Computed values

With HSE06, we obtain for Cs3CuRb2Sb2(10-10) in No. 166 (thickness t = 9.0 Å) an E_vac − E_VBM of 1.51 eV. Calculations on Ca2LaO6Ta(010) in No. 12 (thickness t = 5.9 Å) with HISS yield an E_vac − E_VBM of 6.52 eV. With rVV10, we obtain for a sheet of Hf3ZrSe6Te2 in Cm (1 layer) an E_vac − E_VBM of 5.09 eV. Calculations on K2NaO4Sb(100) in No. 82 (thickness t = 6.1 Å) with HSE06 yield an E_vac − E_VBM of 6.95 eV. Calculations on Co2CuF8Sr(100) in No. 65 (thickness t = 10.2 Å) with r²SCAN+rVV10 yield an E_vac − E_VBM of 5.83 eV. Calculations on MgO2Zn(100) in No. 33 (thickness t = 11.3 Å) with r2SCAN yield an E_vac − E_VBM of 5.70 eV. With EV93, we obtain for the (11-20) surface of Al4AsSb3 in P3m1 (6.4 Å film) an E_vac − E_VBM of 4.82 eV. Calculations on Cd2Mg2S3Se(010) in No. 8 (thickness t = 4.1 Å) with r2SCAN yield an E_vac − E_VBM of 6.53 eV.